DFT results

We ran r²SCAN+rVV10 on KF·2H2O (Pmc2_1) and found that its 3p orbital population per K atom (occupied states) is 6.0, its DOS-weighted average of E − E_VBM over occupied K 3p states is -10.03 eV, its 2p orbital population per O atom (occupied states) is 5.1, its DOS-weighted average of E − E_VBM over occupied O 2p states is -2.36 eV, its 1s orbital population per H atom (occupied states) is 0.4 and its DOS-weighted average of E − E_VBM over occupied H 1s states is -5.65 eV.